{"formula": "Cd4Se2STe", "sg": "#65", "xc": "DFT-LDA", "shear modulus (Hill average) [GPa]": 30.22, "Young's modulus (Hill average) [GPa]": 79.70, "Poisson's ratio (Hill average)": 0.318, "longitudinal speed of sound in a polycrystal [km/s]": 3.999, "transverse speed of sound in a polycrystal [km/s]": 2.064, "elastic Debye temperature [K]": 243.9}